First-principles data

Calculations on an oxygen substitutional on arsenic (O_As) in Be₂Ge₂As₃P [C2, monoclinic] (4c position, (x, y, z) = (0.25, 0.24, 0.22), growth chemical potentials minimizing the defect's E_form) with r2SCAN with HSE06 band edges yield a defect formation energy of the +1 charge state for EF at the valence band edge of 3.82 eV, a defect formation energy of the 0 charge state for EF at the valence band edge of 3.80 eV, a defect formation energy of the -1 charge state for EF at the valence band edge of 4.39 eV, a defect formation energy of the -2 charge state for EF at the valence band edge of 5.53 eV and a defect formation energy of the -3 charge state for EF at the valence band edge of 7.00 eV.

With r²SCAN, we obtain for the HfZr₃C₄(110) surface [Pm3̄m, cubic] (terminated by half a layer of Zr₂C₂ over HfZrC₂) a mean in-plane tensile surface stress of 0.9 N/m.

Calculations on a neutral Ce vacancy in CeRu4As12 [Im-3] (Ce-rich) with r²SCAN yield an E_f of 5.5 eV.

Calculations on a native oxygen interstitial (Oᵢ) in brannerite-type zinc metavanadate (under the most favorable growth conditions for the defect) with r2SCAN with HSE06 band edges (remark: further charges may be stable) yield a defect formation energy of the +2 charge state for EF at the valence band edge of -0.30 eV, a defect formation energy of the +1 charge state for EF at the valence band edge of 1.11 eV, a defect formation energy of the 0 charge state for EF at the valence band edge of 2.47 eV, a defect formation energy of the -1 charge state for EF at the valence band edge of 5.81 eV and a defect formation energy of the -2 charge state for EF at the valence band edge of 7.88 eV.

Calculations on an iron substitutional on strontium (Fe_Sr) in SrSiN₂ [P2₁/c, monoclinic] (under the most favorable growth conditions for the defect) with r2SCAN with HSE06 band edges yield a defect formation energy of the -4 charge state for EF at the valence band edge of 17.03 eV.

Calculations on the (110) surface of Y5Al2Sb [I4/mcm] (ending in half a plane of Y over Y2Sb2) with r²SCAN yield a work function Φ of 3.0 eV.

With HSE06, we obtain for the C₄H₆CdClN₃O₃S(102̄) surface [P1̄, triclinic] (terminated by H (out of O₂H) over 2 O (out of O₂H) and C, from the bulk band edges) a VBM depth below vacuum of 8.1 eV.

Calculations on a nitrogen substitutional on oxygen (N_O) in CaBi₂HfO₆ [R3, rhombohedral] (Wyckoff site 9b, x = 0.01, y = 0.42, z = 0.78, growth conditions minimizing the defect formation energy) with r2SCAN with HSE06 band edges yield a defect formation energy of the +3 charge state for EF at the valence band edge of 0.69 eV, a defect formation energy of the +2 charge state for EF at the valence band edge of 1.42 eV, a defect formation energy of the 0 charge state for EF at the valence band edge of 3.79 eV and a defect formation energy of the -1 charge state for EF at the valence band edge of 4.91 eV.

With r²SCAN, we obtain for the Ca₅Ag₃(110) surface [I4/mcm, tetragonal] (terminated by Ca₄Ag₂ over Ag) a work function Φ of 3.0 eV.

With RPA+ on r2SCAN's orbitals, we obtain for interstitial silver diffusion in rock-salt magnesium oxide (1+ charge state) (remark: this method missed its lab check) a ΔEm for three-dimensional migration of 0.12 eV.

With r2SCAN+rVV10, we obtain for the potassium hexachlorocadmate(101̄1) surface [R3̄c, rhombohedral] (terminated by K over Cl, from the bulk band edges) an E_vac − E_CBM of 1.9 eV.

With r2SCAN+rVV10, we obtain for the NaEu(C₂O₄)(SO₃)·3H₂O(110) surface [P1̄, triclinic] (terminated by O (out of OH₂) over H, OS, O, 2 H (out of OH₂) and H, from the bulk band edges) a VBM depth below vacuum of 6.1 eV.

Calculations on a random solid solution of Pt₀.₂₅₄Al₀.₇₄₆ [Fm3̄m, cubic] with r²SCAN yield a volume per atom of 15 Å^3/atom.

With CCSD(T) embedded in RPA+, we obtain for interstitial hydrogen diffusion in tetragonal strontium titanate (1+ charge state) (remark: this method missed its lab check) a ΔEm for three-dimensional migration of 0.43 eV.

With r2SCAN with HSE06 band edges, we obtain for Cd vacancy in CdSbS2Cl [Pnma] (in the growth that favours it most) a defect formation energy of the +2 charge state for EF at the valence band edge of -0.01 eV and a defect formation energy of the -2 charge state for EF at the valence band edge of 2.89 eV.

Calculations on the gold–fluorine complex (Au_Si–Fᵢ) in diamond cubic silicon [Fd3̄m, cubic] with r²SCAN yield a (2+/+) thermodynamic transition level above the valence band edge of -0.03 eV, a (+/0) thermodynamic transition level above the valence band edge of 0.21 eV and a (0/-) thermodynamic transition level above the valence band edge of 0.67 eV.